| Formula | Space group | Case | Functional | Remark | Result | expt. |
|---|---|---|---|---|---|---|
| NiGeTeO6 | P312, trigonal | temperature: 300, mass of: Ge, mass: 47.9 | Boltzmann equation in r2SCAN+U, with Ge's mass set to 47.9 | without scattering by spins | lattice thermal conductivity along the b axis at room temperature (BTE, r2SCAN+U) with the atomic mass of one element modified 15.10 W/m·K; phonon thermal conductivity in the c direction at room temperature from the BTE with r2SCAN+U force constants and an artificial mass for one element 10.41 W/m·K | - |
| AlGeO3 | P-31m | - | r2SCAN, of the electrons alone, at long wavelengths | - | birefringence δ 0.091; index of refraction 1.818 | - |
| gallium(II) sulfide | R3m, rhombohedral | - | r2SCAN+D4 | - | ΔH_f -0.78 eV per atom | GaS (P63/mmc): formation enthalpy = -209.3 kJ/mol (298 K) |
| Ge4Te3S | P2/c | - | r2SCAN | - | net spin moment 0.00 μ_B/atom | - |